Simulation summary

Within r2SCAN+rVV10, Li2Mg2PN (R-3m, rhombohedral) is found to have a mass per unit volume of 2.14 g/cc, an E_hull (compound itself excluded from the hull) of 314 meV/atom, an atomisation energy per atom of 3.11 eV per atom and a DOS at the Fermi level of 0.06 per eV per atom.

Ba2Pt (R-3m, rhombohedral) was studied in r2SCAN+rVV10, where its mass per unit volume equals 5.86 g/cc, its E_hull (compound itself excluded from the hull) equals -19 meV/atom, its atomisation energy per atom equals 4.19 eV per atom and its DOS at the Fermi level equals 0.44 per eV per atom.

Within r²SCAN, Li2ZrS3 (Immm, orthorhombic) is found to have a mass per unit volume of 3.13 g/cc, an E_hull (compound itself excluded from the hull) of 24 meV/atom and an atomisation energy per atom of 4.66 eV per atom.

NiIrZn2 (Fm-3m) was studied in r²SCAN, where its mass per unit volume equals 12.50 g/cc, its E_hull (compound itself excluded from the hull) equals 11 meV/atom, its atomisation energy per atom equals 3.93 eV per atom and its DOS at the Fermi level equals 0.37 per eV per atom.

MgAuGa4 (I4/mcm, tetragonal) was studied in r²SCAN, where its mass per unit volume equals 7.52 g/cc, its E_hull (compound itself excluded from the hull) equals 95 meV/atom, its atomisation energy per atom equals 2.88 eV per atom and its DOS at the Fermi level equals 0.30 per eV per atom.

Within r2SCAN+rVV10, MoIn10S2 (P3m1, trigonal) is found to have a mass per unit volume of 6.97 g/cc, an E_hull (compound itself excluded from the hull) of 25 meV/atom, an atomisation energy per atom of 3.18 eV per atom and a DOS at the Fermi level of 0.38 per eV per atom.

Within r²SCAN, Ac2O2Te (I4/mmm, tetragonal) is found to have a mass per unit volume of 8.24 g/cc, an E_hull (compound itself excluded from the hull) of -242 meV/atom and an atomisation energy per atom of 6.28 eV per atom.

Cs2LiPS4 (C2, monoclinic) was studied in r²SCAN, where its mass per unit volume equals 2.92 g/cc, its E_hull (compound itself excluded from the hull) equals 14 meV/atom and its atomisation energy per atom equals 3.47 eV per atom.